Calculated properties

crystal, space group, system, method, computed bandgap [eV]
Cu1 Ta1 W2, #225, -, BEEF-vdW, 0.00
As1 B6 P5, #8, +3.38% shear strain between [001] and [010], evGW@r²SCAN, 1.68
MoW3Te8, Imm2, -, LAK, 0.97
Os1 Rh8 Ru1, #10, -2% biaxial strain in the (100) plane, LDA, 0.00
1:2 ordered perovskite Ba3NiNb2O9, -, "-2.25% uniaxial strain along [11-20], other dimensions held", r2SCAN, 2.83
Nb1 Rh1 V4, #216, "+3% uniaxial strain along [001], other dimensions held", r2SCAN, 0.00
W3Si2, P4/mbm, "+2% biaxial strain in the (001) plane, other dimensions held", r2SCAN, 0.00
Pb4 S6 Se1 Sn3, #8, +2% uniaxial strain along [010], B1WC, 0.65